Simulation summary

crystal, method, remark, highest zone-center phonon frequency [cm-1]
stannite Ag2ZnGeS4, PBEsol, without LO-TO splitting, 367